Simulation summary

hybrid DFT (HSE06) predicts that a complex of interstitial Li and a Ti-on-Hf substitution in monoclinic HfO₂ [P2₁/c, #14] (charge 0, spin 1/2, about C1 symmetry, nucleus: O with 1 Ti at 2.12 Å and 3 Hf at 2.13 to 2.22 Å, 2.12 Å from the atom with the most spin) has an a_iso(¹⁷O) of 1.95 MHz, an axial component of the ¹⁷O hyperfine tensor, (A∥ − A_iso)/2 of -1.83 MHz, an e²qQ/h for ¹⁷O of 0.82 MHz, an EFG asymmetry parameter η of 0.82, a site spin magnetisation (Voronoi-cell integration) of 0.013 electrons and an atomic p spin population ρ_p (PAW sphere) of 0.002 electrons. r2SCAN+rVV10 predicts that a surface F atom (bonded to Si, and to Al of the adsorbate; 0.1 Å above the adsorbate-free surface's top heavy atom) beside intact adsorbed AlMe3 on Si(100)-(2×1):F with F–Si–Si–F dimers (0.85 nm⁻² coverage) (remark: at best metastable, as a reacted form is lower) has a length of the F–Si bond of 1.66 Å and a F–Al(ads) bond length of 2.07 Å. ωB97X-D3(BJ) predicts that the transition state of the gas-phase ligand exchange Nb((CH3)3CN)(N(CH3)2)3 + BCl3 → Nb((CH3)3CN)(N(CH3)2)2Cl + BCl2N(CH3)2 (2-step reaction in the singlet state, step 2) has a separation of the boron and nitrogen atoms between which the reaction forms a bond of 1.45 Å and a Mayer bond order of the B–N bond formed in the reaction of 1.12. DFT (r2SCAN) predicts that an additional gold atom in the amorphous Si₂N₂O matrix (charge state q = 0, arithmetic mean over cells) (remark: not checked against measurements; a learned potential made the glass; charge or spin leaves the guest in some cells; a lower path may be missing) has a migration barrier over 10 Å from the lowest-energy site of 2.43 eV. PBEsol ΔSCF on r2SCAN geometries gives a complex of interstitial F and an As-on-Si substitution in 4H-SiC (4H polytype, charge 0, on the Si site with 4 C at 1.88 to 1.89 Å, atom: As with 4 C at 1.93 to 1.95 Å, part of the defect) (remark: such values missed their lab check) an As 3d core-level binding energy shift relative to substitutional As on the Si site in charge state +1 of -0.40 eV. RPBE//rev-vdW-DF2 predicts that the reaction SiOCH(CH3)2* → CH3CH(CH3)O* + Si* on Si/Ti-terminated C54-TiSi2(131) (axes a < b < c) has an activation energy (E_a) relative to the adsorbed reactant state of 0.08 eV. HSE06 on r2SCAN geometries gives a Zn atom (bonded to 4 O; 3.48 Å from the defect) at interstitial H (charge -1; as a hydroxyl; nearest metals Ga at 2.4 Å, In at 2.7 Å, Ga at 3.0 Å, Ga at 3.3 Å and Ga at 3.4 Å) in amorphous oxide with a metal composition of In:Ga:Zn = 1:4:1 (remark: such values missed their lab check; a learned potential made the glass; metals trap two of the electrons, and in HSE06 such forms are almost never as stable as charge +1; includes a lasting rearrangement of the glass) a ⁶⁷Zn quadrupolar coupling constant C_Q of -30.4 MHz. LAK on r2SCAN geometries gives a Zn atom (bonded to 4 O; 2.95 Å from the defect) at an O vacancy (charge +2; the missing O was bonded to 1 In and 3 Zn; nearest metals Zn at 2.3 Å, In at 2.4 Å, Zn at 2.8 Å, Zn at 2.9 Å and Zn at 3.0 Å) in amorphous In-Zn-O with In:Zn = 1:2 (remark: such values missed their lab check; a learned potential made the glass; the sign means little, as η is near 1) a ⁶⁷Zn quadrupolar coupling constant C_Q of 24.4 MHz.